First-principles data

| Compound | Space group | Case | Theory | Transition level above valence band (+1/-1) [eV] | Transition level below conduction band (+1/-1) [eV] |
|---|---|---|---|---|---|
| SrB₂O₄ | No. 60 | interstitial H | hybrid DFT (HSE06) | 4.07 | 2.76 |